First-principles data

Calculations on P substituting for Ti at the coincidence interface of C54 TiSi2(001) with Ti-terminated TiN(111) (most stable site, one solute atom per 1.38 nm², matched at 7:19 surface cells, rotated by 4.2°, TiN strained by -3.1% and -3.6%, with a the shortest axis and c the longest) with r2SCAN (remark: an idealized interface, with no sites tried inside the TiN; the host has moments that may be an artifact; the interface was relaxed in a higher electronic state) yield a distance from the P solute to the nearest Si atom of 2.24 Å, a distance from the P solute to the nearest Ti atom of 2.73 Å, a P solute charge from Bader analysis of -1.54 e and a site volume of the P solute from Voronoi tessellation of 17.1 Å3.